Computed values

Formula & Symmetry & Method & Magnetic moment [μB per atom] \\
\hline
MnGa$_2$SbO$_8$ & Cmmm & r²SCAN & 0.17 \\